Calculated properties

formula, symmetry, case, theory, result
CuPd₃Ba₈, No. 166, "neutral Pd self-interstitial (Pdᵢ), cell size N_atoms = 24", DFT (r2SCAN), electronic DOS in a window of about ±0.4 eV centered on the Fermi energy 0.670 states/eV per atom
CuCsAs, No. 2, -, DFT (r2SCAN), a 4.168 Å; b lattice parameter 6.751 Å; lattice constant c 7.343 Å; crystallographic density Dx 4.780 g cm⁻³; mean nearest-neighbour distance 2.727 Å; mean nearest-neighbour (NN) distance of copper for a coordination number of 5 2.413 Å